[PET-OMat-S (machine-learned potential)] SbPSe in P4/nmm, no. 129: V/N = 23.6 Å³ per atom
[r2SCAN meta-GGA] CsAlTe2 in Immm, no. 71, pressurized to 4 GPa: V/N = 34.4 Å³ per atom
[r2SCAN+rVV10] C5H8Te3 in C2/c, no. 15, pressurized to 6 GPa: hole effective mass m_h* harmonically averaged over directions = 0.294 m_e
[rVV10] Ti5SSe9 in P3m1: DOS within ~0.4 eV of E_F = 0.409 states/eV per atom, polycrystalline shear modulus in the Voigt-Reuss-Hill approximation = 23.21 GPa, polycrystalline Young's modulus (Hill) = 58.09 GPa, elastic modulus C11 = 108.5 GPa, elastic modulus C12 = 27.00 GPa, elastic modulus C13 = 17.79 GPa